Simulation summary

When V4Co5 [I4/mmm] is calculated with N12, the calculated band gap is 0.00 eV.